tantalum mononitride in P6̄m2, osmium diffusion via vacancies, on the N sublattice, in a pair with one N vacancy / PBEsol on r²SCAN geometries (remark: not checked against measurements; may not be converged with the cell's size) / impurity–vacancy binding energy (positive if attractive): 2.41 eV
reaction of [Zr(OH)₄(H₂O)₂] with C₅H₉NO₄ in water to give [Zr(C₅H₈NO₄)(OH)₃(H₂O)] and 2 H₂O, ligand, in any protonation state: L-glutamate / ωB97M-V/C-PCM//B3LYP-D4 with no outer waters (remark: not checked against measurements, and ωB97M-V/SMD's mean absolute error on binding constants is 9.3 log units) / log10(K_eq) at T = 25 °C: 10.9
amorphous oxide of In and Ga in the atomic ratio 2:1, O atom (bonded to 2 In and 1 Ga; 2.91 Å from the defect) at an O vacancy (charge +2; the missing O was bonded to 3 In; nearest metals In at 2.3 Å, In at 2.6 Å, Ga at 2.9 Å, In at 3.3 Å and Ga at 3.4 Å) / r²SCAN (remark: such values missed their lab check; a learned potential made the glass; the sign means little, as η is near 1) / ¹⁷O QCC (C_Q): -4.93 MHz / η_Q: 0.93
cassiterite (stannic oxide), platinum at the tin position, charge +1, spin 1/2, about D2h symmetry, nucleus: Sn with 6 O at 2.06 to 2.08 Å, 3.2 Å from the atom with the most spin, mean of 2 alike / DD-PBE0 on HSE06 geometries (remark: the isotropic part lacks core polarization) / ¹¹⁹Sn isotropic hyperfine parameter: 24.4 MHz / anisotropic ¹¹⁹Sn hyperfine coupling constant b (A∥ = a + 2b): 0.35 MHz
interface-adjacent H interstitial at the coherent Al₀.₂₅Ga₀.₇₅As/GaAs(001) heterointerface, depth 0.1 Å in GaAs from interface 1, 1 As + 1 Ga neighbours for q = +1, 1 Ga for q = -1 / r²SCAN (remark: one site in one model; the same calculation in HSE06 missed its lab check) / (+1/-1) charge transition level above the VBM of GaAs: 0.59 eV
wurtzite-structure AlN with an overall cation-site Y fraction of 25% and the dopants filling adjacent cation layers along c in turn, unstressed, Al₃₆Y₁₂N₄₈ simulation cell, polarization switching of 48 f.u. along the lowest unconstrained path identified / GGA-PBEsol (remark: not checked against measurements) / polarization switching barrier: 35.2 meV per formula unit
polar orthorhombic HfO₂ (space group Pca2_1) with 6.25% of the cations replaced by Al and 3.12% by Mo, zero pressure, one Hf₂₉Al₂MoO₆₄ SQS / DFT-LDA (remark: not checked against measurements) / average ion-clamped dielectric constant ε_∞: 5.25
Cr/W(110), single adatom at a close-packed step / GGA-PBEsol (remark: the same calculation in r2SCAN+rVV10 missed its lab check on barriers; functionals disagree on its spin) / terrace hopping barrier, upper terrace: 0.560 eV / diffusion barrier for hopping along the lower step edge: 0.519 eV / downhill hopping barrier across the step, from the upper edge: 1.009 eV / ΔE_ES for the hopping mechanism, E_TS(descent) − E_TS(terrace): 0.734 eV
chlorinated α-Al₂O₃(0001), with 5.1 terminal Cl and 5.1 bridging OH per nm², surface O atom (bonded to 3 Al, and to Al of the adsorbate; 2.7 Å below the adsorbate-free surface's top heavy atom) beside the adsorbed product of the step O-H* + AlMe2(OiPr) → O-AlMe(OiPr)* + CH4, θ = 0.73 nm⁻² / r²SCAN+rVV10 (remark: the product may have lower forms) / shortest O–Al bond length: 1.81 Å / maximum bond distance r_max(O–Al): 1.96 Å / O–Al bond length to the adsorbate: 2.20 Å
homogeneous gas reaction Ga(CH₃)₃ + SiHCl → Ga(SiHClCH₃)(CH₃)₂ (bond insertion) / ωB97X-D3(BJ) / gallium–carbon distance across the broken bond in the product: 3.65 Å / Mayer's bond order for the ruptured gallium-carbon bond in the reaction product: 0.00 / Ga-Si distance in the product (new bond): 2.40 Å / Mayer bond order of the product's new gallium–silicon bond: 0.86 / Si-C distance in the product (new bond): 1.87 Å / Mayer bond order of the product's new silicon–carbon bond: 1.13
transition structure for gas-phase silyl-group transfer between SiBr₄ and SiH₂Cl₂ to form SiHCl₂SiBr₃ and HBr, on the singlet surface / ωB97X-D3(BJ) / d(H–Br) of the forming bond: 1.82 Å / BO_Mayer(H–Br) of the forming bond: 0.30
Si₃Ge (P-4m2) doped with antimony to 3.8×10²⁰ cm⁻³ (1.04% of the silicon sites), ordered alloy host, neutral periodic dopants, site surrounded by 2 Si and 2 Ge, undoped r2SCAN lattice kept, Wyckoff site symmetry mm2, no SOC / TASK on r²SCAN geometries (remark: not checked against measurements; another form is close in energy, and other methods may prefer it; the sampled k-points may miss some valleys) / height of the Fermi level above the conduction band bottom in the undoped crystal with the same free-electron density and a uniform neutralising background: 0.350 eV
anatase TiO2 with 1 V for Ti and 1 N for O in 16 formula units, lowest arrangement found, stress-free, space group Pm, the ideal anatase cell's axes a ≤ b / DFT-LDA (remark: the same calculation in PBEsol on the r2SCAN+rVV10 structure missed its lab check) / ε_∞ along a: 7.07 / ε^∞_bb: 7.01 / ε^∞_cc: 6.48
copper in Fm3̄m, Co_Cu–Cl_Cu defect pair, 108-site supercell, pair separation 2.37 Å, lattice-site separation 2.53 Å, 4 common host neighbors / r²SCAN (remark: a lower filling of the d orbitals may be missing) / magnetic moment on the Co atom: 1.78 μ_B / magnetic moment on the Cl atom: 0.00 μ_B
the aqueous equilibrium [Ti(H2O)6]³⁺ + C2H4NO2⁻ ⇌ [Ti(C2H5NO2)(OH)(H2O)4]²⁺ + H2O, ligand, in any protonation state: glycinate / r²SCAN-D4/SMD//B3LYP-D4 with no outer waters (remark: the same calculation in ωB97M-V/SMD missed its lab check; the method's mean absolute error on like measurements is 10.1 log units) / binding constant expressed as log10 K at 25 °C: 24.5
hafnium dioxide in Pca2₁, complex formed by a hydrogen interstitial defect and titanium at the hafnium position, charge -3, spin 1, about C1 symmetry, nucleus: O with 3 Hf at 2.11 to 2.18 Å and 1 Ti at 2.18 Å, 2.18 Å from the atom with the most spin / HSE (remark: the electron may be partly the host's own) / ¹⁷O hyperfine coupling (A_xx + A_yy + A_zz)/3: 2.36 MHz / ¹⁷O dipolar hyperfine coupling T (A∥ = a_iso + 2T): 0.52 MHz / nuclear quadrupole coupling constant of ¹⁷O: -1.49 MHz / quadrupolar asymmetry parameter η_Q: 0.36 / spin density integrated over the atom's Voronoi cell: 0.031 electrons / N_s↑ − N_s↓ in the atom's PAW sphere: -0.001 electrons